Computed values

Bi_3 cluster on the bare buckled-dimer Ge(100) surface in its p(2×2) cell (energetically preferred 3D or upright adsorption geometry) was studied in r2SCAN+rVV10, where its minimum Bi-Bi interatomic distance in the cluster equals 2.97 Å, its shortest bond length to surface Ge equals 2.81 Å, its Σq_Bader over the cluster atoms equals 0.32 e, its net spin magnetization of the cluster by Hirshfeld partitioning equals 0.9 μB and its adhesion energy relative to the free cluster frozen in its supported geometry (positive = bound) equals 4.44 eV.